crystal	space group	system	theory	remark	result
amorphous 2:2:1 indium-gallium-zinc oxide	-	O atom (bonded to 1 In, 1 Ga and 1 Zn at 1.80 to 2.15 Å), quenched, defect-free, sample ID 7	r²SCAN with semicore states	such values missed their lab check; a learned potential made the glass; the sign means little, as η is near 1	quadrupole coupling C_Q of ¹⁷O 4.77 MHz
diamond cubic Si	Fd-3m	B on Si's site next to Pt on Si's site, charge -1, Cs symmetry, local vibrational mode: the highest of 3, mainly a stretch of Si-B	RPBE at r²SCAN's lattice	-	harmonic wavenumber (64-site cell, one k-point) 712 cm-1